Calculated properties

crystal  space group  case  functional  result
ScAcTeO6  P312, #149  (11-20) slab, 10.7 Å film  DFT (PBEsol)  theoretical electronic band gap 2.29 eV
LuOH  R-3m  -  r2SCAN+rVV10  directionally averaged hole effective mass (harmonic mean) 0.815 m₀
Ni3Pt4Co3Fe6  Cmmm, #65  substitutional Ir on the Co site (next to 8 Fe and 4 Pt), 1 in 6  mBEEF  electronic DOS in a window of about ±0.4 eV centered on the Fermi energy 0.619 states/eV per atom; spin polarization near the Fermi level -53.06 %; net spin magnetic moment per cell 54.99 μ_B; maximum atom-resolved spin moment 3.195 μ_B
Mo2W2Ta3P7  P3m1, #156  neutral B interstitial, 42-atom cell  DFT (r2SCAN)  largest displacement magnitude among host-lattice atoms 0.107 Å
AgPd14Nb  P4/mmm, #123  substitutional Pt on the Pd site (site 1 of 5), 1 in 28  PET-OMat-S (machine-learned potential)  substitutional energy -0.09 eV
RhGeTe  Pbca, #61  -  r2SCAN+D3(BJ)  atomic volume 19.5 Å3/atom
K2CsAt3  P-3m1, #164  (11-20) slab, 10.4 Å film  PET-MAD-S 1.6+D3(BJ) (machine-learned potential)  surface energy 0.21 J m-2
Mo3W2Nb2C7  P3m1, #156  -  HSEsol  electronic DOS in a window of about ±0.4 eV centered on the Fermi energy 0.269 states/eV per atom